DFT results

Within HSE06, La incorporated on the Hf sublattice in HfNi₂Si₂ [I4/mmm, tetragonal] (site fraction 1/5) is found to have a substitution energy of 0.64 eV.

Within PET-OMat-S (machine-learned potential), Cr incorporated on the Fe sublattice in Fe₃Ga [Pm3̄n, cubic] (site fraction 1/24) is found to have a substitution energy of 0.44 eV.

Zr incorporated on the Ta sublattice in TaVPd₆ [P4/mmm, tetragonal] (site fraction 1/4) was studied in HSE06, where its near-Fermi-level density of states (DOS, window half-width ≈ 0.4 eV) equals 0.155 states/eV per atom, its net μ_spin per cell equals 8.057 Bohr magnetons and its largest on-site spin moment equals 2.057 Bohr magnetons.

ordered HfSe₁.₇₅Te₀.₂₅ [P3m1, trigonal] was studied in rev-vdW-DF2, where its ΔHf equals -1.28 eV/atom.

Within MACE-MPA-0 (machine-learned potential), AlTaNbW5 [Pm] is found to have a ΔHf of 0.00 eV/atom.

Within HSE06, the (11-20) surface of UBi2O6 [P-3m1] (7.7 Å film) is found to have an ionisation energy of 6.00 eV.

the TiCu₂Al (101̄0) surface [P6₃/mmc, hexagonal] (7.1 Å thick film) was studied in r2SCAN, where its γ_surf equals 2.38 J/m^2.

Pd incorporated on the Co sublattice in B2 CoGa (site fraction 1/16) was studied in vdW-DF-cx, where its near-Fermi-level density of states (DOS, window half-width ≈ 0.4 eV) equals 0.609 states/eV per atom, its spin polarization around the Fermi energy equals 10.15 %, its net μ_spin per cell equals 2.727 Bohr magnetons and its largest on-site spin moment equals 0.262 Bohr magnetons.

Within r2SCAN, a neutral O vacancy in a sheet of LaOAt (pure-element reservoirs, 24-atom supercell) is found to have a formation enthalpy of 6.96 eV.

A film with its surfaces parallel to the (010) planes of CaZrO₃ (approximately 10 Å thick, indexed in the ordered unit cell, with Zn on the outermost Ca sites) was studied in HISS, where its ionisation energy equals 7.49 eV.

Within HSEsol, the ordered SrSe₀.₈Te₀.₂ (001) surface [I4/m, tetragonal] (9.4 Å thick film) is found to have a calculated band-gap energy of 2.97 eV.

Within r2SCAN, Pd₄Au₅ [Immm, orthorhombic] is found to have a ΔHf of -0.09 eV/atom.